Calculations on the hexagonal HfPo(11-20) surface in P63/mmc, hexagonal (thickness t = 3.7 Å) with DFT (r2SCAN) yield an electron work function of 3.56 eV.

Calculations on the trigonal GeLa3S2(11-20) surface in P-3m1, trigonal (thickness t = 4.2 Å) with r2SCAN+SOC yield an electron work function of 2.46 eV.

With BEEF-vdW, we obtain for a neutral missing Sc atom (12-fold site) in monoclinic Cl8NSc5 in C2/m, monoclinic (28-site supercell, all Δμ = 0 relative to the elemental phases) (remark: doubtful: it includes the strain energy of another functional's geometry) a defect formation energy of 1.55 eV.

Calculations on Ti3AlO in Cmcm with DFT (PBEsol) yield a softest optical mode frequency at q = 0 (negative if unstable) of 140.0 cm-1.

Calculations on the (001) surface of Pt3Sn4 in C2/m (5.4 Å film) with mBEEF (remark: doubtful) yield a density of states N(E) averaged over approximately EF ± 0.2 eV of 0.645 states/eV per atom.

With HISS, we obtain for Ta incorporated on the Ti sublattice in rhombohedral C5Hf2Nb2Ti in R3m, rhombohedral (sublattice concentration 1/4) a density of states N(E) averaged over approximately EF ± 0.4 eV of 0.213 states/eV per atom.

With hybrid DFT (HSE06), we obtain for a sheet of Sb4SSeTe4 (remark: doubtful) a conduction band minimum below the vacuum level of 4.04 eV.

With DFT (PBEsol), we obtain for a neutral missing Ni atom (site 2 of 3) in hexagonal CoNi7 in P-6m2, hexagonal (24-site supercell, μ_Ni at the Ni-rich limit) a defect formation energy of 1.63 eV.

Calculations on a neutral H interstitial in MoGaO4 in I41md (36-atom cell) with PBEsol+DMFT yield a largest long-lived d-shell local moment in the paramagnetic state of 1.632 μB and a highest instantaneous on-site magnetic moment of the d electrons of 2.083 μB.

With MS1, we obtain for a 2D sheet of trigonal Hf2Se6Ti in P-31m, trigonal (4-layer-thick film) a calculated VBM–CBM gap of 0.34 eV.

Calculations on Se incorporated on the S sublattice (site 2 of 3) in triclinic ordered PbS0.5Te0.5 in P1, triclinic (sublattice concentration 1/6) with DFT (LDA) (remark: doubtful: it includes the strain energy of another functional's geometry) yield a ΔE_sub of 0.18 eV.

Calculations on a neutral missing N atom (next to 5 Hf and 1 Zr) in monoclinic ordered Hf1.5Zr0.5N in C2/m, monoclinic (36-atom supercell) with r2SCAN+rVV10 yield a density of states N(E) averaged over approximately EF ± 0.4 eV of 0.597 states/eV per atom.

With DFT (r2SCAN), we obtain for Se substituting for S in RbAuZnS2 in C2/m (1 in 12) an a-axis length of 6.088 angstrom, a cell parameter along the b axis of 13.14 angstrom, a c-axis length of 6.362 angstrom, a ⟨d⟩ from the doped site to its 3 NNs of 2.480 angstrom and a change in average atomic volume of 0.870 %.

With DFT (PBEsol), we obtain for Pb incorporated on the Zr sublattice (6-fold site) in AlC2Zr3 MAX phase in P63/mmc, hexagonal (sublattice concentration 1/18) a density of states N(E) averaged over approximately EF ± 0.4 eV of 0.351 states/eV per atom.

With N12-SX, we obtain for the rhombohedral ordered Mg0.8Zn0.2Se(11-20) surface in R3m, rhombohedral (thickness t = 6.2 Å) (remark: doubtful: it includes the strain energy of another functional's geometry) an E_surf of 0.47 J m-2.

With PET-OMAD-S (machine-learned potential), we obtain for rhombohedral HfMgSn2 in R-3m, rhombohedral a K0 of 75 GPa.